Simulation summary

At the PBE level, FeCo2B [I-4] shows a crystallographic density Dx of 8.12 g/cm3, an atomization energy per atom of 5.49 eV per atom and a DOS at the Fermi level of 0.89 per eV per atom. According to PBE, CsCl-type MgPd has a crystallographic density Dx of 6.70 g/cm3, an energy relative to the most stable decomposition products of -130 meV/atom, an atomization energy per atom of 3.33 eV per atom and a DOS at the Fermi level of 0.43 per eV per atom. According to r2SCAN+U, NaNiO₂ (sodium nickelate) [Pna2₁] has a crystallographic density Dx of 3.63 g/cm3. Experimentally, NaNiO2 (monoclinic low-temperature form, C2/m) has a density of 4.72 g/cm³. At the LDA level, KBiF₆ (potassium hexafluorobismuthate) [P3̄1c] shows a crystallographic density Dx of 4.45 g/cm3. At the PBEsol level, CuReO₄ (copper(I) perrhenate) [I4̄] shows a crystallographic density Dx of 3.42 g/cm3. In experiments on CuReO4 (phase not stated), the density is 5.7 g/cm³. At the r2SCAN+rVV10 level, CoO(OH) (cobalt oxide hydroxide) [P2₁/c] shows a crystallographic density Dx of 5.65 g/cm3, an energy relative to the most stable decomposition products of -23 meV/atom and an atomization energy per atom of 4.55 eV per atom. Experiment gives CoO(OH) (R-3m) a density of 4.72 g/cm³. According to r2SCAN, Ti3Nb [Fm-3m] has a crystallographic density Dx of 5.54 g/cm3, an energy relative to the most stable decomposition products of 60 meV/atom, an atomization energy per atom of 5.06 eV per atom and a DOS at the Fermi level of 1.00 per eV per atom. At the PBE level, CoMgMn₂ [P4/mmm] shows a crystallographic density Dx of 5.94 g/cm3, an energy relative to the most stable decomposition products of 278 meV/atom, an atomization energy per atom of 3.33 eV per atom and a DOS at the Fermi level of 0.60 per eV per atom.